Calculated properties

Crystal & System & Method & Remark & Result \\
\hline
Mo(110), with half a layer of O in threefold hollows (2×1) & I atom (bonded to Hf, and to 3 Mo of the surface) of intact adsorbed HfI4, coverage 0.89 per nm² & r2SCAN+rVV10 & - & d(I–Hf) 3.00 Å; distance from I to the nearest surface Mo atom 2.93 Å; max. I-Mo bond length (adsorbate-substrate) 3.20 Å; vertical position with respect to the top non-H surface atom prior to adsorption 1.5 Å \\
pristine ruthenium (0001) substrate & I atom (bonded to Hf, and to 2 Ru of the surface; one of 2 alike) of intact adsorbed HfI4, coverage = 0.99/nm2 & r2SCAN+rVV10 & partly dissociated, with a bond stretched by over 18% & d(I–Hf) 3.08 Å; distance from I to the nearest surface Ru atom 2.74 Å; max. I-Ru bond length (adsorbate-substrate) 2.84 Å; vertical position with respect to the top non-H surface atom prior to adsorption 2.5 Å \\